Relaxed structures from a DFT study of N on O's site next to Zn on Al's site in Al2O3 (R-3c)

They can include metastable forms and reference structures, such as a clean host or a free molecule. Learned potentials proposed many of the starting structures, and made any amorphous part.

A periodic cell (Al75NO113Zn, net moment 2 μB), relaxed in HSE06:
190
Lattice="4.7529 10.9763 -4.3267 7.1293 -9.6043 -4.3267 -11.8822 -1.372 -4.3267" pbc="T T T"
O -0.732 -1.488 -11.88
O 1.648 0.112 -11.896
O -0.918 1.373 -11.899
Al 0 0.001 -11.055
Al 0.003 -2.743 -10.565
Al -2.378 1.372 -10.576
Al 2.38 1.373 -10.585
O -1.651 -5.377 -9.736
O -3.836 -4.109 -9.731
O 0.92 -4.117 -9.727
O -1.647 -2.855 -9.73
O 3.1 -2.856 -9.734
O -4.021 -1.258 -9.737
O 0.731 -1.254 -9.723
O 5.48 -1.259 -9.739
O -1.453 0.004 -9.729
O 3.294 0.003 -9.735
O -4.021 1.26 -9.732
O 0.729 1.26 -9.743
O 5.485 1.26 -9.748
O -1.647 2.858 -9.74
O 3.108 2.856 -9.744
O -3.831 4.111 -9.734
O 0.923 4.12 -9.749
O -1.654 5.379 -9.74
Al -4.759 -5.481 -8.893
Al -0.003 -5.491 -8.895
Al -2.376 -1.372 -8.89
Al 2.381 -1.372 -8.895
Al 7.129 -1.37 -8.889
Al -4.749 2.739 -8.887
Al 0.008 2.747 -8.936
Al 4.764 2.747 -8.908
Al -2.38 6.863 -8.896
Al -4.75 -8.226 -8.413
Al -2.376 -4.118 -8.415
Al 2.37 -4.112 -8.41
Al -4.753 -0.009 -8.408
Al -0.003 0.006 -8.41
Al 4.764 -0.007 -8.429
Al 9.506 -0.002 -8.4
Al -2.385 4.123 -8.424
Al 2.386 4.122 -8.424
Al -4.763 8.228 -8.403
O -0.921 -9.605 -7.575
O -3.102 -8.344 -7.575
O -0.726 -6.752 -7.577
O -5.484 -6.748 -7.57
O -3.299 -5.484 -7.573
O 1.456 -5.487 -7.572
O -5.485 -4.23 -7.574
O -0.727 -4.232 -7.572
O 4.016 -4.221 -7.571
O -3.096 -2.636 -7.569
O 1.641 -2.619 -7.571
O 6.395 -2.627 -7.573
O -5.639 -1.398 -7.577
O -0.919 -1.368 -7.564
O 3.823 -1.37 -7.589
O 8.58 -1.366 -7.565
O -3.099 -0.113 -7.568
O 6.403 -0.11 -7.575
O -5.458 1.489 -7.565
O -0.733 1.499 -7.578
O 4.065 1.49 -7.609
O 8.78 1.485 -7.567
O -3.286 2.75 -7.569
O 1.453 2.747 -7.598
O 6.221 2.747 -7.575
O -5.481 4.002 -7.569
O -0.728 4.039 -7.599
O 4.041 4.011 -7.597
O 8.781 4.005 -7.572
O -7.855 5.594 -7.563
O -3.108 5.602 -7.573
O 1.645 5.598 -7.578
O -5.675 6.854 -7.554
O -0.929 6.871 -7.576
O -3.11 8.122 -7.571
O 1.628 -0.069 -7.539
Al 2.473 1.408 -6.767
Al -7.13 -6.858 -6.737
Al -2.376 -6.858 -6.74
Al 2.379 -6.858 -6.731
Al -4.747 -2.752 -6.734
Al -0.008 -2.751 -6.725
Al 4.744 -2.735 -6.732
Al 9.503 -2.737 -6.729
Al -7.108 1.381 -6.722
Al -2.377 1.368 -6.724
Al 7.131 1.372 -6.728
Al -4.755 5.484 -6.727
Al -0.001 5.527 -6.733
Al 4.753 5.479 -6.726
Al -2.373 9.606 -6.738
Al -4.758 -5.487 -6.257
Al 0 -5.495 -6.254
Al -9.523 2.753 -6.26
Al 4.77 2.758 -6.258
Al -0.034 2.85 -6.343
Al -2.385 6.863 -6.251
Al 2.378 -9.6 -6.25
Al 4.749 -5.479 -6.249
Al -7.109 -1.366 -6.248
Al -2.381 -1.382 -6.248
Al 2.36 -1.369 -6.248
Al 7.123 -1.368 -6.245
Al -4.744 2.746 -6.248
Al 7.123 6.846 -6.247
Al 2.379 6.852 -6.243
O 3.097 0.113 -5.48
O 3.087 2.675 -5.509
O 3.109 -8.12 -5.407
O 0.928 -6.862 -5.417
O 5.669 -6.858 -5.409
O -1.651 -5.601 -5.415
O 3.106 -5.6 -5.408
O 7.846 -5.591 -5.393
O -8.782 -4.015 -5.405
O -4.031 -4.008 -5.411
O 0.726 -4.023 -5.404
O 5.475 -3.997 -5.409
O -1.462 -2.761 -5.409
O -6.21 -2.746 -5.409
O 3.288 -2.743 -5.411
O -8.78 -1.488 -5.413
O -4.023 -1.489 -5.402
O 0.715 -1.523 -5.393
O 5.468 -1.474 -5.413
O -6.383 0.115 -5.381
O -1.663 0.092 -5.388
N 0.707 1.321 -5.412
O -8.587 1.369 -5.422
O -3.822 1.376 -5.403
O 5.676 1.376 -5.416
O -6.397 2.635 -5.409
O -1.64 2.642 -5.419
O -4.024 4.23 -5.407
O 0.718 4.249 -5.428
O 5.486 4.226 -5.406
O -1.46 5.495 -5.412
O 3.296 5.481 -5.407
O 5.477 6.738 -5.401
O 0.723 6.757 -5.412
O 3.094 8.332 -5.39
O 0.918 9.606 -5.404
Al 4.753 -8.232 -4.563
Al -2.388 -4.122 -4.566
Al 2.379 -4.121 -4.564
Al -9.501 -0.001 -4.573
Al -4.743 -0.001 -4.559
Al 4.732 0.018 -4.569
Al -2.378 4.125 -4.563
Al 2.369 4.089 -4.582
Al -0.058 -0.136 -4.46
Al 4.745 8.212 -4.547
Al 2.382 -6.862 -4.088
Al -0.003 -2.795 -4.077
Al -4.756 -2.74 -4.091
Al 4.747 -2.735 -4.09
Al -7.122 1.367 -4.088
Al -2.377 1.371 -4.082
Al 0.002 5.493 -4.082
Al 4.745 5.477 -4.084
Zn 2.392 1.335 -3.882
O 4.011 -1.257 -3.253
O 3.827 4.1 -3.254
O 1.648 5.409 -3.251
O 1.651 -5.388 -3.241
O -0.929 -4.137 -3.24
O 3.831 -4.116 -3.247
O -3.116 -2.869 -3.24
O 1.642 -2.887 -3.233
O -5.477 -1.262 -3.243
O -0.777 -1.329 -3.222
O 1.355 -0.139 -3.181
O -3.299 -0.002 -3.236
O -0.74 1.243 -3.228
O 4.174 1.246 -3.207
O -5.474 1.265 -3.241
O -3.103 2.858 -3.248
O 1.572 2.96 -3.243
O -0.938 4.127 -3.245
Al -2.403 -1.391 -2.387
Al 2.376 -1.407 -2.385
Al -0.024 2.751 -2.397
Al 0.002 -0.026 -1.869
O -1.652 -0.12 -1.067
O 0.729 1.485 -1.081
O 0.912 -1.399 -1.034

A periodic cell (Al75NO113Zn, charge -1, net moment 1 μB), relaxed in HSE06:
190
Lattice="4.7529 10.9763 -4.3267 7.1293 -9.6043 -4.3267 -11.8822 -1.372 -4.3267" pbc="T T T"
O -0.725 -1.473 -11.9
O 1.65 0.114 -11.897
O -0.923 1.38 -11.894
Al 0 0.005 -11.059
Al -0.001 -2.741 -10.58
Al -2.377 1.374 -10.575
Al 2.377 1.373 -10.58
O -1.656 -5.363 -9.715
O -3.839 -4.09 -9.702
O 0.918 -4.116 -9.734
O 3.095 -2.853 -9.739
O -1.646 -2.846 -9.731
O -4.018 -1.261 -9.737
O 0.726 -1.258 -9.736
O 5.483 -1.259 -9.738
O -1.456 0.003 -9.735
O 3.297 -0.005 -9.745
O -4.022 1.261 -9.734
O 0.727 1.263 -9.733
O 5.485 1.258 -9.746
O -1.651 2.854 -9.737
O 3.103 2.855 -9.734
O -3.828 4.114 -9.736
O 0.921 4.117 -9.729
O -1.652 5.38 -9.733
Al -4.752 -5.483 -8.888
Al -0.008 -5.492 -8.898
Al -2.375 -1.371 -8.893
Al 2.375 -1.372 -8.898
Al 7.134 -1.382 -8.89
Al -4.759 2.745 -8.89
Al -0.003 2.749 -8.889
Al 4.75 2.735 -8.896
Al -2.375 6.863 -8.892
Al -4.748 -8.216 -8.406
Al -2.379 -4.118 -8.409
Al 2.37 -4.119 -8.416
Al -4.753 -0.001 -8.414
Al 0 0.002 -8.415
Al 4.76 -0.012 -8.425
Al 9.51 0.001 -8.415
Al -2.383 4.117 -8.415
Al 2.378 4.116 -8.404
Al -4.753 8.238 -8.417
O -0.92 -9.604 -7.571
O -3.104 -8.344 -7.56
O -5.488 -6.746 -7.554
O -0.729 -6.747 -7.564
O -3.3 -5.481 -7.552
O 1.452 -5.487 -7.566
O -5.485 -4.228 -7.564
O -0.729 -4.226 -7.567
O 4.011 -4.226 -7.566
O -3.1 -2.63 -7.564
O 1.644 -2.635 -7.574
O 6.399 -2.631 -7.571
O -5.663 -1.38 -7.574
O -0.92 -1.369 -7.574
O 3.832 -1.382 -7.582
O 8.587 -1.362 -7.567
O -3.105 -0.112 -7.573
O 1.652 -0.118 -7.582
O 6.405 -0.115 -7.575
O -5.474 1.479 -7.568
O -0.735 1.481 -7.575
O 4.039 1.464 -7.609
O 8.78 1.485 -7.572
O -3.299 2.743 -7.571
O 1.454 2.743 -7.569
O 6.215 2.737 -7.575
O -5.469 4.01 -7.573
O -0.742 4.002 -7.589
O 4.029 4.002 -7.569
O 8.773 4.004 -7.57
O -7.852 5.621 -7.566
O -3.11 5.604 -7.577
O 1.65 5.597 -7.561
O -5.669 6.87 -7.567
O -0.923 6.86 -7.571
O -3.104 8.124 -7.574
Al -7.131 -6.862 -6.726
Al -2.378 -6.858 -6.725
Al 2.37 -6.863 -6.731
Al -4.751 -2.746 -6.728
Al -0.005 -2.744 -6.732
Al 4.755 -2.746 -6.734
Al 9.505 -2.735 -6.718
Al -7.137 1.38 -6.73
Al -2.383 1.37 -6.729
Al 2.394 1.357 -6.745
Al 7.136 1.364 -6.729
Al -4.755 5.49 -6.733
Al -0.016 5.478 -6.717
Al 4.757 5.507 -6.726
Al -2.376 9.607 -6.735
Al 2.377 -9.607 -6.252
Al -0.001 -5.488 -6.251
Al -7.128 -1.369 -6.256
Al -2.378 -1.373 -6.251
Al 2.373 -1.39 -6.254
Al 4.773 2.733 -6.259
Al -9.517 2.767 -6.311
Al 2.381 6.875 -6.25
Al -4.755 -5.489 -6.244
Al 4.74 -5.481 -6.25
Al 7.13 -1.374 -6.248
Al -4.757 2.745 -6.248
Al -0.013 2.732 -6.247
Al -2.384 6.864 -6.249
Al 7.141 6.866 -6.248
O 3.17 2.491 -5.466
O 3.102 -8.123 -5.407
O 0.919 -6.864 -5.407
O 5.655 -6.857 -5.401
O -1.648 -5.601 -5.404
O 3.098 -5.602 -5.405
O 7.838 -5.59 -5.361
O -8.77 -3.997 -5.411
O -4.025 -4.005 -5.401
O 0.73 -4.005 -5.413
O 5.476 -4.003 -5.402
O 3.297 -2.755 -5.411
O -6.207 -2.742 -5.407
O -1.459 -2.743 -5.416
O -8.779 -1.479 -5.411
O -4.025 -1.485 -5.407
O 0.72 -1.488 -5.415
O 5.481 -1.487 -5.41
O -6.401 0.107 -5.407
O -1.654 0.107 -5.411
O 3.107 0.056 -5.411
O -8.581 1.376 -5.398
O -3.838 1.366 -5.408
O 0.914 1.353 -5.431
O 5.693 1.357 -5.416
O -6.381 2.628 -5.377
O -1.667 2.623 -5.409
O -4.027 4.23 -5.407
O 0.598 4.227 -5.42
O 5.487 4.224 -5.412
O -1.489 5.509 -5.404
O 3.387 5.606 -5.445
O 0.732 6.747 -5.406
O 5.525 6.771 -5.403
O 3.107 8.363 -5.411
O 0.919 9.603 -5.408
Zn 2.413 4.106 -4.706
Al 4.751 -8.232 -4.563
Al -2.37 -4.116 -4.563
Al 2.373 -4.118 -4.565
Al -9.507 0.011 -4.574
Al -4.76 -0.004 -4.567
Al -0.002 0.004 -4.565
Al 4.756 -0.006 -4.571
Al -2.376 4.122 -4.568
Al 4.759 8.23 -4.57
Al 2.373 -6.862 -4.087
Al -4.752 -2.748 -4.085
Al 0.004 -2.738 -4.094
Al 4.753 -2.747 -4.087
Al -7.132 1.375 -4.09
Al -2.389 1.369 -4.088
Al 2.394 1.355 -4.12
Al 0.021 5.471 -4.072
Al 4.742 5.489 -4.08
O -0.913 -4.101 -3.273
O 1.654 -2.855 -3.252
O 1.45 -0.023 -3.255
O 1.651 -5.376 -3.248
O 3.833 -4.118 -3.243
O -3.104 -2.853 -3.244
O -5.482 -1.265 -3.248
O -0.732 -1.265 -3.248
O 4.031 -1.269 -3.241
O -3.306 -0.005 -3.245
O -0.763 1.24 -3.235
O 4.047 1.242 -3.249
O -5.484 1.254 -3.24
O -3.117 2.854 -3.245
O -0.952 4.121 -3.234
O 3.916 4.164 -3.164
O 1.599 5.43 -3.166
N 1.637 2.767 -3.148
Al -2.375 -1.368 -2.403
Al 2.377 -1.372 -2.408
Al -0.052 2.739 -2.38
Al 0.001 0 -1.928
O 0.923 -1.37 -1.082
O -1.652 -0.107 -1.08
O 0.713 1.472 -1.058

A periodic cell (Al75NO113Zn, charge -2), relaxed in HSE06:
190
Lattice="4.7529 10.9763 -4.3267 7.1293 -9.6043 -4.3267 -11.8822 -1.372 -4.3267" pbc="T T T"
O -0.731 -1.478 -11.892
O 1.65 0.11 -11.894
O -0.925 1.38 -11.896
Al 0 0.006 -11.056
Al 0.006 -2.741 -10.576
Al -2.373 1.375 -10.578
Al 2.377 1.372 -10.585
O -1.656 -5.373 -9.729
O -3.837 -4.092 -9.71
O 0.919 -4.119 -9.734
O 3.097 -2.854 -9.742
O -1.642 -2.849 -9.732
O -4.014 -1.257 -9.738
O 0.728 -1.261 -9.738
O 5.48 -1.257 -9.74
O -1.454 -0.001 -9.74
O 3.299 -0.002 -9.746
O -4.014 1.264 -9.734
O 0.726 1.26 -9.745
O 5.484 1.262 -9.742
O -1.651 2.862 -9.741
O 3.104 2.857 -9.747
O -3.83 4.117 -9.736
O 0.919 4.116 -9.738
O -1.653 5.383 -9.731
Al -4.761 -5.473 -8.879
Al -0.009 -5.496 -8.901
Al -2.371 -1.368 -8.889
Al 2.376 -1.365 -8.891
Al 7.125 -1.374 -8.887
Al -4.751 2.742 -8.892
Al 0.002 2.743 -8.888
Al 4.748 2.74 -8.898
Al -2.379 6.864 -8.892
Al -4.751 -8.218 -8.432
Al -2.375 -4.122 -8.414
Al 2.37 -4.115 -8.415
Al -4.757 -0.01 -8.408
Al 0.012 0.009 -8.405
Al 4.745 0.004 -8.409
Al 9.504 0.006 -8.411
Al -2.376 4.118 -8.415
Al 2.377 4.104 -8.406
Al -4.762 8.237 -8.416
O -0.919 -9.61 -7.568
O -3.103 -8.344 -7.569
O -5.491 -6.746 -7.552
O -0.724 -6.748 -7.569
O -3.297 -5.476 -7.551
O 1.455 -5.488 -7.572
O -5.485 -4.23 -7.564
O -0.724 -4.227 -7.573
O 4.004 -4.22 -7.568
O -3.087 -2.635 -7.565
O 1.643 -2.639 -7.576
O 6.401 -2.627 -7.571
O -5.621 -1.407 -7.574
O -0.916 -1.369 -7.572
O 3.839 -1.394 -7.602
O 8.581 -1.345 -7.561
O -3.101 -0.113 -7.571
O 1.659 -0.12 -7.59
O 6.398 -0.108 -7.573
O -5.454 1.491 -7.567
O -0.757 1.49 -7.611
O 4.034 1.486 -7.597
O 8.777 1.49 -7.572
O -3.291 2.75 -7.57
O 1.445 2.743 -7.592
O 6.221 2.743 -7.58
O -5.47 4.012 -7.577
O -0.738 4.012 -7.583
O 4.05 4.026 -7.621
O 8.776 4.009 -7.573
O -7.845 5.614 -7.567
O -3.107 5.602 -7.575
O 1.649 5.6 -7.58
O -5.669 6.861 -7.563
O -0.926 6.86 -7.574
O -3.107 8.121 -7.576
Al -7.132 -6.859 -6.729
Al -2.378 -6.86 -6.73
Al 2.377 -6.859 -6.732
Al -4.736 -2.754 -6.729
Al 0.002 -2.745 -6.725
Al 4.752 -2.742 -6.733
Al 9.51 -2.723 -6.726
Al -7.123 1.389 -6.732
Al -2.37 1.372 -6.73
Al 7.131 1.373 -6.725
Al -4.752 5.488 -6.73
Al -0.004 5.487 -6.725
Al 4.747 5.483 -6.73
Al -2.376 9.604 -6.728
Al 2.381 1.377 -6.628
Al -0.001 -5.492 -6.253
Al 4.755 -5.484 -6.252
Al -7.1 -1.362 -6.256
Al 2.378 -1.366 -6.257
Al -9.553 2.736 -6.283
Al -4.744 2.745 -6.252
Al 4.762 2.748 -6.271
Al 7.124 6.852 -6.253
Al 2.376 -9.602 -6.249
Al -4.756 -5.494 -6.246
Al -2.37 -1.372 -6.245
Al 7.125 -1.368 -6.243
Al 0.005 2.746 -6.25
Al 2.374 6.844 -6.236
Al -2.379 6.863 -6.248
O 3.146 0.067 -5.477
O 0.845 1.331 -5.522
O 3.144 2.699 -5.534
O 0.707 4.265 -5.45
O 3.109 -8.121 -5.408
O 0.928 -6.865 -5.418
O 5.664 -6.858 -5.411
O -1.65 -5.599 -5.414
O 3.104 -5.6 -5.409
O -8.78 -4.011 -5.408
O -4.027 -4.008 -5.405
O 0.725 -4.015 -5.408
O 5.472 -3.995 -5.402
O -1.46 -2.755 -5.413
O 3.291 -2.75 -5.411
O -6.204 -2.745 -5.403
O -8.778 -1.484 -5.417
O -4.014 -1.49 -5.397
O 0.72 -1.503 -5.415
O 5.479 -1.481 -5.407
O -6.372 0.108 -5.377
O -1.655 0.108 -5.41
O -8.554 1.376 -5.385
O -3.827 1.372 -5.406
O 5.695 1.375 -5.417
O -6.381 2.636 -5.398
O -1.655 2.639 -5.411
O -4.024 4.232 -5.409
O 5.503 4.233 -5.427
O -1.47 5.501 -5.41
O 3.301 5.482 -5.409
O 5.481 6.748 -5.407
O 0.717 6.767 -5.42
O 3.094 8.335 -5.395
O 0.915 9.606 -5.406
O 7.832 -5.566 -5.336
Al 4.76 -8.228 -4.569
Al -2.376 -4.123 -4.56
Al 2.372 -4.117 -4.567
Al -9.509 0.01 -4.586
Al -4.742 -0.001 -4.559
Al 0.031 0.02 -4.576
Al 4.719 0.025 -4.575
Al 2.367 4.032 -4.559
Al -2.373 4.126 -4.563
Al 4.746 8.224 -4.557
Al 2.377 -6.862 -4.091
Al -4.754 -2.747 -4.085
Al -0.008 -2.736 -4.081
Al 4.748 -2.732 -4.091
Al -7.126 1.364 -4.091
Al -2.37 1.368 -4.088
Al 0.029 5.477 -4.076
Al 4.746 5.485 -4.092
Zn 2.353 1.406 -3.817
O 1.651 -5.383 -3.247
O -0.923 -4.118 -3.244
O 3.832 -4.116 -3.245
O -3.114 -2.865 -3.242
O 1.644 -2.882 -3.24
O -5.478 -1.267 -3.238
O -0.781 -1.295 -3.244
O 4.023 -1.267 -3.241
O 1.357 -0.154 -3.213
O -3.306 -0.001 -3.241
O -0.751 1.239 -3.24
O 4.203 1.236 -3.21
O -5.478 1.261 -3.236
O -3.113 2.853 -3.248
N 1.595 2.998 -3.231
O -0.969 4.148 -3.24
O 3.894 4.142 -3.238
O 1.65 5.489 -3.248
Al -2.391 -1.384 -2.401
Al 2.374 -1.393 -2.401
Al 0.012 2.754 -2.445
Al -0.007 -0.021 -1.928
O -1.657 -0.12 -1.074
O 0.71 1.463 -1.055
O 0.912 -1.393 -1.049

A periodic cell (Al75NO113Zn, net moment 2 μB), relaxed in DD-r2SCAN (32.2% exact exchange):
190
Lattice="4.7188 10.8976 -4.2966 7.0782 -9.5354 -4.2966 -11.797 -1.3622 -4.2966" pbc="T T T"
O -0.727 -1.476 -11.798
O 1.636 0.112 -11.814
O -0.911 1.364 -11.817
Al 0 0.001 -10.978
Al 0.003 -2.723 -10.493
Al -2.361 1.363 -10.504
Al 2.363 1.364 -10.513
O -1.639 -5.339 -9.67
O -3.809 -4.079 -9.663
O 0.913 -4.087 -9.66
O -1.634 -2.833 -9.663
O 3.078 -2.833 -9.667
O 5.441 -1.25 -9.672
O -3.991 -1.249 -9.67
O 0.726 -1.245 -9.656
O -1.443 0.005 -9.662
O 3.27 0.004 -9.668
O -3.992 1.253 -9.665
O 0.725 1.253 -9.677
O 5.447 1.252 -9.681
O -1.636 2.838 -9.675
O 3.086 2.835 -9.676
O -3.805 4.082 -9.667
O 0.915 4.09 -9.682
O -1.643 5.343 -9.673
Al 0.007 2.727 -8.876
Al -0.003 -5.451 -8.833
Al -4.724 -5.441 -8.832
Al -2.359 -1.361 -8.828
Al 2.363 -1.36 -8.831
Al 7.078 -1.36 -8.826
Al -4.715 2.72 -8.825
Al 4.731 2.728 -8.846
Al -2.363 6.815 -8.834
Al -4.716 -8.167 -8.356
Al -2.359 -4.088 -8.358
Al 2.353 -4.081 -8.353
Al -4.719 -0.009 -8.351
Al -0.004 0.007 -8.353
Al 4.731 -0.008 -8.372
Al -2.369 4.096 -8.368
Al 2.369 4.093 -8.367
Al 9.438 -0.001 -8.343
Al -4.728 8.169 -8.347
O 4.038 1.479 -7.557
O -0.913 -9.535 -7.523
O -3.079 -8.283 -7.523
O -5.445 -6.7 -7.518
O -0.721 -6.704 -7.525
O -3.274 -5.445 -7.521
O 1.446 -5.447 -7.52
O -5.446 -4.198 -7.522
O -0.722 -4.2 -7.52
O 3.986 -4.189 -7.519
O -3.073 -2.617 -7.517
O 1.629 -2.6 -7.518
O 6.349 -2.609 -7.521
O -5.595 -1.389 -7.525
O -0.911 -1.357 -7.512
O 3.796 -1.359 -7.536
O 8.52 -1.356 -7.513
O -3.077 -0.11 -7.516
O 1.616 -0.066 -7.488
O 6.357 -0.108 -7.523
O -5.418 1.478 -7.513
O -0.73 1.491 -7.528
O 8.717 1.475 -7.515
O -3.262 2.732 -7.517
O 1.443 2.727 -7.544
O 6.177 2.729 -7.523
O -5.443 3.974 -7.517
O -0.724 4.015 -7.55
O 4.011 3.982 -7.543
O 8.718 3.978 -7.52
O -7.799 5.554 -7.511
O -3.086 5.562 -7.521
O 1.633 5.557 -7.526
O -5.633 6.806 -7.502
O -0.922 6.823 -7.524
O -3.088 8.066 -7.52
Al -7.079 -6.808 -6.69
Al -2.359 -6.808 -6.693
Al 2.363 -6.808 -6.684
Al -4.711 -2.732 -6.688
Al -0.007 -2.73 -6.678
Al 4.71 -2.715 -6.685
Al 9.435 -2.718 -6.682
Al -7.055 1.372 -6.675
Al -2.36 1.359 -6.678
Al 2.461 1.397 -6.725
Al 7.079 1.364 -6.681
Al -4.721 5.445 -6.68
Al 4.719 5.44 -6.679
Al -0.001 5.492 -6.686
Al -2.356 9.538 -6.691
Al -0.039 2.839 -6.306
Al 2.361 -9.53 -6.208
Al 0 -5.455 -6.212
Al -4.724 -5.447 -6.215
Al 4.715 -5.439 -6.207
Al -7.055 -1.355 -6.207
Al -2.363 -1.371 -6.206
Al 2.343 -1.357 -6.203
Al 7.073 -1.358 -6.203
Al -9.456 2.733 -6.219
Al -4.71 2.728 -6.206
Al 4.734 2.738 -6.214
Al -2.369 6.815 -6.209
Al 2.363 6.802 -6.2
Al 7.072 6.798 -6.205
O 3.061 2.652 -5.469
O 3.088 -8.062 -5.37
O 0.921 -6.812 -5.38
O 5.628 -6.809 -5.372
O -1.639 -5.56 -5.377
O 3.084 -5.559 -5.371
O 7.79 -5.55 -5.356
O -8.719 -3.985 -5.368
O -4.002 -3.98 -5.374
O 0.722 -3.994 -5.367
O 5.436 -3.968 -5.372
O -6.165 -2.726 -5.372
O -1.452 -2.741 -5.371
O 3.264 -2.722 -5.374
O -8.717 -1.475 -5.378
O -3.993 -1.477 -5.364
O 0.709 -1.51 -5.355
O 5.43 -1.463 -5.376
O -1.649 0.091 -5.35
O 3.07 0.115 -5.437
N 0.684 1.316 -5.376
O -8.526 1.359 -5.386
O -3.795 1.367 -5.366
O 5.635 1.367 -5.379
O -6.35 2.617 -5.372
O -1.628 2.625 -5.382
O -3.995 4.2 -5.37
O 0.712 4.22 -5.393
O 5.446 4.195 -5.368
O 3.271 5.441 -5.37
O -1.451 5.457 -5.376
O 0.718 6.71 -5.376
O 5.438 6.691 -5.364
O 3.072 8.271 -5.352
O 0.91 9.537 -5.367
O -6.335 0.114 -5.343
Al 2.351 4.059 -4.55
Al 4.719 -8.173 -4.531
Al -2.371 -4.092 -4.534
Al 2.363 -4.09 -4.532
Al -9.432 0 -4.54
Al -4.708 0 -4.527
Al 4.697 0.019 -4.539
Al -2.362 4.096 -4.531
Al 4.711 8.154 -4.516
Al -0.061 -0.141 -4.422
Al 2.365 -6.812 -4.061
Al -0.003 -2.777 -4.05
Al -4.722 -2.72 -4.065
Al 4.714 -2.714 -4.063
Al -7.07 1.358 -4.061
Al -2.359 1.362 -4.055
Al 4.71 5.438 -4.056
Al 0.001 5.454 -4.055
Zn 2.385 1.325 -3.842
O 1.639 -5.349 -3.219
O -0.922 -4.108 -3.217
O 3.805 -4.086 -3.226
O 1.63 -2.865 -3.211
O -3.094 -2.848 -3.218
O -5.438 -1.253 -3.221
O -0.773 -1.323 -3.198
O 3.982 -1.248 -3.232
O 1.345 -0.136 -3.161
O -3.274 -0.002 -3.214
O -0.737 1.233 -3.205
O 4.152 1.239 -3.185
O -5.435 1.257 -3.218
O -3.081 2.838 -3.226
O 1.559 2.936 -3.222
O -0.93 4.098 -3.223
O 3.8 4.07 -3.233
O 1.635 5.371 -3.229
Al -2.387 -1.381 -2.368
Al 2.358 -1.396 -2.369
Al -0.024 2.73 -2.381
Al 0.002 -0.025 -1.856
O -1.64 -0.119 -1.059
O 0.725 1.474 -1.074
O 0.905 -1.388 -1.028
